{"formula": "Ba2AlTaO6", "sg": "Fm-3m", "xc": "r²SCAN", "remark": "doubtful", "hole mass (harmonic mean over directions) [m_e]": 1.215}
{"formula": "Ba2SrTi3O9", "sg": "Cmmm", "case": "at 20 gigapascals", "xc": "GLLB-SC", "remark": "doubtful", "hole mass (harmonic mean over directions) [m_e]": 0.942}
{"formula": "CsLaMoO5", "sg": "P4/nmm", "xc": "PBE", "remark": "doubtful", "hole mass (harmonic mean over directions) [m_e]": 2.834}
{"formula": "BiYAl2O6", "sg": "I-42m", "case": "at 4 gigapascals", "xc": "PBEsol", "remark": "doubtful", "hole mass (harmonic mean over directions) [m_e]": 1.224}
{"formula": "LiMgHBr2", "sg": "P2/m", "xc": "PBE+U", "remark": "doubtful", "hole mass (harmonic mean over directions) [m_e]": 1.317}
{"formula": "HfWO5", "sg": "I4mm", "xc": "r²SCAN+D3(BJ)", "remark": "doubtful", "hole mass (harmonic mean over directions) [m_e]": 1.615}
{"formula": "InGa3S4", "sg": "P3m1", "xc": "r²SCAN+D3(BJ)", "hole mass (harmonic mean over directions) [m_e]": 0.407}
{"formula": "Cu3In2AlO6", "sg": "C2/m", "case": "under uniaxial strain of +4.5% in the [001] direction, other dimensions fixed", "xc": "PBE", "remark": "doubtful", "hole mass (harmonic mean over directions) [m_e]": 1.873, "energy relative to the unstrained cell [meV/atom]": 18.62}
{"formula": "SnSi3O8", "sg": "P2/m", "xc": "PBEsol", "hole mass (harmonic mean over directions) [m_e]": 1.318}
{"formula": "CdZnS2", "sg": "P-4m2", "xc": "PBEsol", "hole mass (harmonic mean over directions) [m_e]": 0.313}
{"formula": "Ga4Te2SeS", "sg": "Pm", "xc": "PBE+D3(BJ)", "hole mass (harmonic mean over directions) [m_e]": 0.234, "shear modulus (Hill average) [GPa]": 17.36, "Young's modulus (Hill average) [GPa]": 43.44, "Poisson's ratio (Hill average)": 0.251, "longitudinal speed of sound in a polycrystal [km/s]": 3.213}
{"formula": "Ge5SSeTe3", "sg": "Cm", "xc": "r²SCAN", "hole mass (harmonic mean over directions) [m_e]": 0.259}
{"formula": "LuBi2O4Cl", "sg": "P4/mmm", "xc": "PBE+U", "hole mass (harmonic mean over directions) [m_e]": 0.881}
{"formula": "CaTiO3", "sg": "P4mm", "xc": "r²SCAN+SOC", "remark": "doubtful", "hole mass (harmonic mean over directions) [m_e]": 1.315}
{"formula": "h-BN", "sg": "P63/mmc", "case": "-3% equibiaxial strain in (0001)", "xc": "LDA", "remark": "doubtful", "hole mass (harmonic mean over directions) [m_e]": 0.887}
{"formula": "Zr3Se2S4", "sg": "P-1", "xc": "PBE+D3(BJ)", "hole mass (harmonic mean over directions) [m_e]": 0.505}